Simulation summary

Te8 Ti1 Zr3 (P2/m) was studied in optB88-vdW, where its theoretical VBM–CBM gap equals 0.00 eV.